| Crystal | System | Theory | Remark | Result |
|---|---|---|---|---|
| the second transition state in the aqueous cleavage of the In-O bond of In(OH)2(H2O)-OIn(OH)2(H2O) (a cluster model of In2O3) by H3PO4 | 3 further explicit waters, etchant at 1 mol/L, a path on which the metal first binds the new group; at this point: H transfer | ωB97M-V/SMD//B3LYP-D4 | - | In-O Wiberg bond order (bond to the leaving group) 0.37; IAO partial charge of the central In 1.60 e; IAO partial charge of the leaving oxygen atom -0.90 e |
| third transition state in the aqueous cleavage of the In-O bond of In(OH)2(H2O)-OZn(OH)(H2O)2 (a cluster model of an oxide of In, Ga, Zn or Sn, such as IGZO or ITO) by H3PO4 | 3 further explicit waters, etchant at 1 mol/L, a path on which the metal first binds the new group; at this point: In-O breaks | ωB97M-V/SMD//B3LYP-D4 | - | In-O Wiberg bond order (bond to the leaving group) 0.05; IAO partial charge of the central In 1.57 e; IAO partial charge of the leaving oxygen atom -0.83 e |
| first transition state in the aqueous cleavage of the In-O bond of In(OH)2(H2O)-OIn(OH)2(H2O) (a cluster model of In2O3) by HF2⁻ with NH4⁺ | 3 further explicit waters, etchant at 1 mol/L, its parts already together, a path on which the metal first binds the new group; at this point: In-F forms | ωB97M-V/SMD//B3LYP-D4 | - | In-O Wiberg bond order (bond to the leaving group) 0.40; IAO partial charge of the central In 1.61 e; IAO partial charge of the leaving oxygen atom -0.90 e; In-F WBO (bond being formed) 0.10 |
| first intermediate in the aqueous cleavage of the In-O bond of In(OH)2(H2O)-OZn(OH)(H2O)2 (a cluster model of an oxide of In, Ga, Zn or Sn, such as IGZO or ITO) by HF | 3 further explicit waters, etchant at 1 mol/L, a path on which the metal first binds the new group; at this point: with the bond whole and a new group other than water on the metal | ωB97M-V/SMD//B3LYP-D4 | - | In-O Wiberg bond order (bond to the leaving group) 0.38; IAO partial charge of the central In 1.60 e; IAO partial charge of the leaving oxygen atom -0.98 e; Wiberg index of the In–F bond just formed 0.44 |
| third intermediate in the aqueous cleavage of the In-O bond of In(OH)2(H2O)-OZn(OH)(H2O)2 (a cluster model of an oxide of In, Ga, Zn or Sn, such as IGZO or ITO) by H2O2 (keeping its O-O bond) | 3 further explicit waters, etchant at 1 mol/L, a path on which the metal first binds the new group; at this point: with the bond whole and a new group other than water on the metal | ωB97M-V/SMD//B3LYP-D4 | - | In-O Wiberg bond order (bond to the leaving group) 0.20; IAO partial charge of the central In 1.57 e; IAO partial charge of the leaving oxygen atom -0.80 e |
| second intermediate in the aqueous cleavage of the In-O bond of In(OH)2(H2O)-OGa(OH)2(H2O) (a cluster model of an oxide of In, Ga, Zn or Sn, such as IGZO or ITO) by H3PO4 | 3 further explicit waters, etchant at 1 mol/L, a path on which the metal first binds the new group; at this point: with the bond whole and a new group other than water on the metal | ωB97M-V/SMD//B3LYP-D4 | - | In-O Wiberg bond order (bond to the leaving group) 0.37; IAO partial charge of the central In 1.61 e; IAO partial charge of the leaving oxygen atom -0.87 e |
| intermediate state in In-O bond cleavage by HCl(aq) in In<sub>2</sub>O<sub>3</sub> modeled as the cluster InF<sub>2</sub>(H<sub>2</sub>O)-OIn(OH)<sub>2</sub>(H<sub>2</sub>O) | 3 further explicit waters, etchant at 1 mol/L, its parts already together, a path on which the metal first binds the new group; at this point: with the bond whole and a new group other than water on the metal | ωB97M-V/SMD//B3LYP-D4 | - | In-O Wiberg bond order (bond to the leaving group) 0.35; IAO partial charge of the central In 1.50 e; IAO partial charge of the leaving oxygen atom -0.90 e; Wiberg index of the In–Cl bond just formed 0.64 |
| the third intermediate in the aqueous cleavage of the In-O bond of [In(OH)3-OSi(OH)3]⁻ (a cluster model of a silicate of In) by HF2⁻ | 3 further explicit waters, etchant at 1 mol/L, a path on which the metal first binds the new group; at this point: with the bond whole and a new group other than water on the metal | ωB97M-V/SMD//B3LYP-D4 | continuum solvation is poor at so high a charge | In-O Wiberg bond order (bond to the leaving group) 0.18; IAO partial charge of the central In 1.54 e; IAO partial charge of the leaving oxygen atom -0.89 e |
| intermediate in the aqueous cleavage of the In-O bond of In(OH)2(H2O)-OSn(OH)3 (a cluster model of an oxide of In, Ga, Zn or Sn, such as IGZO or ITO) by HCl | 3 further explicit waters, etchant at 1 mol/L, its parts already together, a path on which the metal first binds the new group; at this point: with the bond whole and a new group other than water on the metal | ωB97M-V/SMD//B3LYP-D4 | - | In-O Wiberg bond order (bond to the leaving group) 0.34; IAO partial charge of the central In 1.46 e; IAO partial charge of the leaving oxygen atom -0.87 e; Wiberg index of the In–Cl bond just formed 0.63 |
| first transition state in the aqueous cleavage of the In-O bond of In(OH)2(H2O)-OGa(OH)2(H2O) (a cluster model of an oxide of In, Ga, Zn or Sn, such as IGZO or ITO) by H2O2 (keeping its O-O bond) | 3 further explicit waters, etchant at 1 mol/L, a path on which the metal first binds the new group; at this point: In-O forms | ωB97M-V/SMD//B3LYP-D4 | - | In-O Wiberg bond order (bond to the leaving group) 0.35; IAO partial charge of the central In 1.60 e; IAO partial charge of the leaving oxygen atom -0.85 e; In-O WBO (bond being formed) 0.06 |
| second intermediate in the aqueous cleavage of the In-O bond of In(OH)2(H2O)-OSn(OH)3 (a cluster model of an oxide of In, Ga, Zn or Sn, such as IGZO or ITO) by HF2⁻ | 3 further explicit waters, etchant at 1 mol/L, a path on which the metal first binds the new group; at this point: with the bond whole and a new group other than water on the metal | ωB97M-V/SMD//B3LYP-D4 | - | In-O Wiberg bond order (bond to the leaving group) 0.28; IAO partial charge of the central In 1.60 e; IAO partial charge of the leaving oxygen atom -0.87 e |
| the first transition state in the aqueous cleavage of the In-O bond of InF2(H2O)-OIn(OH)2(H2O) (a cluster model of In2O3) by HF with H3O⁺ | 3 further explicit waters, etchant at 1 mol/L, its parts already together, a path on which the metal first binds the new group; at this point: In-F forms | ωB97M-V/SMD//B3LYP-D4 | - | In-O Wiberg bond order (bond to the leaving group) 0.44; IAO partial charge of the central In 1.69 e; IAO partial charge of the leaving oxygen atom -0.88 e; In-F WBO (bond being formed) 0.08 |
| the second intermediate in the aqueous cleavage of the In-O bond of In(OH)2(H2O)-OZn(OH)(H2O)2 (a cluster model of an oxide of In, Ga, Zn or Sn, such as IGZO or ITO) by H3PO4 | 3 further explicit waters, etchant at 1 mol/L, a path on which the metal first binds the new group; at this point: with the bond whole and a new group other than water on the metal | ωB97M-V/SMD//B3LYP-D4 | - | In-O Wiberg bond order (bond to the leaving group) 0.22; IAO partial charge of the central In 1.57 e; IAO partial charge of the leaving oxygen atom -0.79 e |
| third transition state in the aqueous cleavage of the In-O bond of [In(OH)3-OSi(OH)3]⁻ (a cluster model of a silicate of In) by H3PO4 | 3 further explicit waters, etchant at 1 mol/L, a path on which the metal first binds the new group; at this point: In-O breaks | ωB97M-V/SMD//B3LYP-D4 | - | In-O Wiberg bond order (bond to the leaving group) 0.06; IAO partial charge of the central In 1.58 e; IAO partial charge of the leaving oxygen atom -0.92 e |
| second transition state in the aqueous cleavage of the In-O bond of [In(OH)3-OSi(OH)3]⁻ (a cluster model of a silicate of In) by HF with H3O⁺ | 3 further explicit waters, etchant at 1 mol/L, its parts already together, a path on which the metal first binds the new group; at this point: 2 H transfers | ωB97M-V/SMD//B3LYP-D4 | - | In-O Wiberg bond order (bond to the leaving group) 0.30; IAO partial charge of the central In 1.59 e; IAO partial charge of the leaving oxygen atom -0.98 e |
| the second transition state in the aqueous cleavage of the In-O bond of In(OH)2(H2O)-OIn(OH)2(H2O) (a cluster model of In2O3) by two HF | 3 further explicit waters, etchant at 1 mol/L, its parts already together, a path on which the metal first binds the new group; at this point: In-O breaks | ωB97M-V/SMD//B3LYP-D4 | - | In-O Wiberg bond order (bond to the leaving group) 0.07; IAO partial charge of the central In 1.66 e; IAO partial charge of the leaving oxygen atom -0.91 e |
| first transition state in the aqueous cleavage of the In-O bond of In(OH)2(H2O)-OGa(OH)2(H2O) (a cluster model of an oxide of In, Ga, Zn or Sn, such as IGZO or ITO) by HF with H3O⁺ | 3 further explicit waters, etchant at 1 mol/L, its parts already together, a path on which the metal first binds the new group; at this point: In-F forms | ωB97M-V/SMD//B3LYP-D4 | - | In-O Wiberg bond order (bond to the leaving group) 0.34; IAO partial charge of the central In 1.65 e; IAO partial charge of the leaving oxygen atom -0.85 e; In-F WBO (bond being formed) 0.17 |
| second transition state in the aqueous cleavage of the In-O bond of In(OH)2(H2O)-OSn(OH)3 (a cluster model of an oxide of In, Ga, Zn or Sn, such as IGZO or ITO) by F⁻ | 3 further explicit waters, etchant at 1 mol/L, a path on which the metal first binds the new group; at this point: In-O breaks | ωB97M-V/SMD//B3LYP-D4 | - | In-O Wiberg bond order (bond to the leaving group) 0.07; IAO partial charge of the central In 1.61 e; IAO partial charge of the leaving oxygen atom -0.88 e |
| the transition state in the aqueous cleavage of the In-O bond of In(OH)2(H2O)-OIn(OH)2(H2O) (a cluster model of In2O3) by OH⁻ | 3 further explicit waters, etchant at 1 mol/L, hydrolysis; at this point: In-O breaks | ωB97M-V/SMD//B3LYP-D4 | - | In-O Wiberg bond order (bond to the leaving group) 0.06; IAO partial charge of the central In 1.57 e; IAO partial charge of the leaving oxygen atom -0.92 e |
| first intermediate in the aqueous cleavage of the In-O bond of In(OH)2(H2O)-OZn(OH)(H2O)2 (a cluster model of an oxide of In, Ga, Zn or Sn, such as IGZO or ITO) by H2O2 (keeping its O-O bond) | 3 further explicit waters, etchant at 1 mol/L, a path on which the metal first binds the new group; at this point: with the bond whole and a new group other than water on the metal | ωB97M-V/SMD//B3LYP-D4 | - | In-O Wiberg bond order (bond to the leaving group) 0.40; IAO partial charge of the central In 1.56 e; IAO partial charge of the leaving oxygen atom -1.01 e |
| second transition state in the aqueous cleavage of the In-O bond of In(OH)2(H2O)-OZn(OH)(H2O)2 (a cluster model of an oxide of In, Ga, Zn or Sn, such as IGZO or ITO) by HF2⁻ | 3 further explicit waters, etchant at 1 mol/L, a path on which the metal first binds the new group; at this point: In-F forms | ωB97M-V/SMD//B3LYP-D4 | - | In-O Wiberg bond order (bond to the leaving group) 0.40; IAO partial charge of the central In 1.57 e; IAO partial charge of the leaving oxygen atom -1.02 e; In-F WBO (bond being formed) 0.07 |
| second transition state in the aqueous cleavage of the In-O bond of In(OH)2(H2O)-OGa(OH)2(H2O) (a cluster model of an oxide of In, Ga, Zn or Sn, such as IGZO or ITO) by F⁻ | 3 further explicit waters, etchant at 1 mol/L, a path on which the metal first binds the new group; at this point: In-O breaks | ωB97M-V/SMD//B3LYP-D4 | - | In-O Wiberg bond order (bond to the leaving group) 0.09; IAO partial charge of the central In 1.59 e; IAO partial charge of the leaving oxygen atom -0.89 e |
| the second intermediate in the aqueous cleavage of the In-O bond of In(OH)2(H2O)-OGa(OH)2(H2O) (a cluster model of an oxide of In, Ga, Zn or Sn, such as IGZO or ITO) by H2O2 (keeping its O-O bond) | 3 further explicit waters, etchant at 1 mol/L, a path on which the metal first binds the new group; at this point: with the bond whole and a new group other than water on the metal | ωB97M-V/SMD//B3LYP-D4 | - | In-O Wiberg bond order (bond to the leaving group) 0.33; IAO partial charge of the central In 1.58 e; IAO partial charge of the leaving oxygen atom -0.86 e |
| the second transition state in the aqueous cleavage of the In-O bond of InF2(H2O)-OIn(OH)2(H2O) (a cluster model of In2O3) by HF with H3O⁺ | 3 further explicit waters, etchant at 1 mol/L, its parts already together, a path on which the metal first binds the new group; at this point: In-O breaks | ωB97M-V/SMD//B3LYP-D4 | - | In-O Wiberg bond order (bond to the leaving group) 0.07; IAO partial charge of the central In 1.70 e; IAO partial charge of the leaving oxygen atom -0.90 e |
| intermediate in the aqueous cleavage of the In-O bond of InF2(H2O)-OIn(OH)2(H2O) (a cluster model of In2O3) by HF with H3O⁺ | 3 further explicit waters, etchant at 1 mol/L, its parts already together, a path on which the metal first binds the new group; at this point: with the bond whole and a new group other than water on the metal | ωB97M-V/SMD//B3LYP-D4 | - | In-O Wiberg bond order (bond to the leaving group) 0.37; IAO partial charge of the central In 1.65 e; IAO partial charge of the leaving oxygen atom -0.90 e |
| third transition state in the aqueous cleavage of the In-O bond of In(OH)2(H2O)-OSn(OH)3 (a cluster model of an oxide of In, Ga, Zn or Sn, such as IGZO or ITO) by oxalic acid | 3 further explicit waters, etchant at 1 mol/L, a path on which the metal first binds the new group; at this point: In-O breaks | ωB97M-V/SMD//B3LYP-D4 | - | In-O Wiberg bond order (bond to the leaving group) 0.10; IAO partial charge of the central In 1.59 e; IAO partial charge of the leaving oxygen atom -0.89 e |